DFT results

Q: What does BEEF-vdW give for MgNi4Ag4 in #139?
A: The heat of formation is 0.1 eV atom⁻¹.